Calculated properties

- amorphous form of InGaZnO₄, O atom (bonded to 2 In, 1 Ga and 1 Zn; 2.77 Å from the defect) at an O vacancy holding one H (charge +1; as H on metal; the missing O was bonded to 3 In; nearest metals In at 2.0 Å, In at 2.1 Å, In at 2.3 Å, Zn at 3.1 Å and In at 3.1 Å): LAK on r2SCAN geometries (remark: such values missed their lab check; a learned potential made the glass) nuclear quadrupole coupling constant C_Q of ¹⁷O -1.96 MHz
- amorphous In-Ga-Zn oxide (In:Ga:Zn = 1:4:1), O atom (bonded to 2 In and 1 Ga; 2.91 Å from the defect) at an O vacancy holding one H (charge +1; as H on metal; the missing O was bonded to 1 In and 2 Ga; nearest metals Zn at 2.0 Å, In at 2.3 Å, Ga at 2.7 Å, Ga at 3.1 Å and Ga at 3.4 Å): LAK on r2SCAN geometries (remark: such values missed their lab check; a learned potential made the glass; includes a lasting rearrangement of the glass) nuclear quadrupole coupling constant C_Q of ¹⁷O 4.79 MHz
- non-crystalline In-Zn oxide of metal composition In:Zn = 1:1, O atom (bonded to 3 In; to 3 In and 1 Zn without the defect; 2.27 Å from the defect) at interstitial H (charge -1; as a hydroxyl; nearest metals In at 2.7 Å, In at 2.7 Å, In at 2.9 Å, In at 3.1 Å and Zn at 3.1 Å): r2SCAN meta-GGA (remark: such values missed their lab check; a learned potential made the glass; it may ionize in a larger cell; metals trap two of the electrons, and in HSE06 such forms are almost never as stable as charge +1; includes a lasting rearrangement of the glass) nuclear quadrupole coupling constant C_Q of ¹⁷O 5.13 MHz, asymmetry ηQ of the quadrupole coupling tensor 0.67
- non-crystalline In-Ga oxide of metal composition In:Ga = 3:1, O atom (bonded to 4 In; 2.98 Å from the defect) at an O vacancy holding one H (charge +1; as H on metal; the missing O was bonded to 1 In and 2 Ga; nearest metals Ga at 2.1 Å, In at 2.3 Å, Ga at 2.7 Å, Ga at 3.3 Å and In at 3.5 Å): LAK on r2SCAN geometries (remark: such values missed their lab check; a learned potential made the glass) nuclear quadrupole coupling constant C_Q of ¹⁷O 3.49 MHz